1. Ag_Pt in free-standing monolayer 1T-PtSe2: HSE (remark: a charge is only barely stable) most stable charge with Fermi level in mid gap 0.00 e, highest stable charge 1 e, lowest stable charge -1 e
2. Cl_O in free-standing monolayer SnO: HSE most stable charge with Fermi level in mid gap 1 e, highest stable charge 1 e, lowest stable charge -1 e
3. Janus 2H WSSe monolayer (no substrate) with substitutional O_S: HSE most stable charge with Fermi level in mid gap 0.00 e, only stable charge 0.00 e
4. H_Se defect in a free-standing 2H-WSe2 monolayer: dielectric-dependent range-separated hybrid r2SCAN most stable charge with Fermi level in mid gap 0.00 e, highest stable charge 1 e, lowest stable charge -1 e
5. Ga-doped puckered GeS monolayer, Ga on the Ge sublattice, free-standing: HSE most stable charge with Fermi level in mid gap 0.00 e, highest stable charge 1 e, lowest stable charge -1 e
6. Nb_W with adjacent adsorbed H in monolayer 2H-WS2 without substrate: HSE (remark: a charge is only barely stable) most stable charge with Fermi level in mid gap 0.00 e, highest stable charge 0.00 e, lowest stable charge -1 e
7. Se_int inside the layer in free-standing InSe monolayer: HSE most stable charge with Fermi level in mid gap 0.00 e, only stable charge 0.00 e
8. In adatom defect on a suspended 1T-SnS2 monolayer: rev-vdW-DF2 most stable charge with Fermi level in mid gap 1 e
9. Se on Te's site in free-standing monolayer 2H-MoTe2: dielectric-dependent range-separated hybrid r2SCAN most stable charge with Fermi level in mid gap 0.00 e, only stable charge 0.00 e
10. O_S in free-standing monolayer 1T-PtS2: HSE most stable charge with Fermi level in mid gap 0.00 e, only stable charge 0.00 e
11. Se on Mo's site in free-standing monolayer MoSSe (Janus 2H): rev-vdW-DF2 most stable charge with Fermi level in mid gap 0.00 e
12. B-site carbon with a neighboring hydrogen adatom in a substrate-free single layer of h-BN: dielectric-dependent range-separated hybrid r2SCAN (remark: a charge is only barely stable) most stable charge with Fermi level in mid gap 0.00 e, highest stable charge 2 e, lowest stable charge -1 e